Calculations on Ba4Mg4Si3Ge (space group Pm) with HSE06 (remark: doubtful: it includes the strain energy of another functional's geometry) yield an energy of mixing from BaMgSi and BaMgGe in the Pnma structure of -0.012 meV/atom.